First-principles data

r2SCAN+U+rVV10 shifted to the HSE06 gap predicts that β-TiBr3 in P63/mcm has a theoretical onset above band gap of 0.11 eV, an onset of direct absorption at 10 per μm of 3.66 eV, a direct absorption at 589 nm of 0.00 per μm and an efficiency of an ideal solar cell 0.5 μm thick by direct absorption of 6.9 %. r2SCAN+U shifted to the HSE06 gap gives La4Co3FeO12 in P-1 a theoretical onset above band gap of 0.47 eV, an onset of direct absorption at 10 per μm of 3.36 eV, a direct absorption at 589 nm of 0.00 per μm and an efficiency of an ideal solar cell 0.5 μm thick by direct absorption of 5.9 %.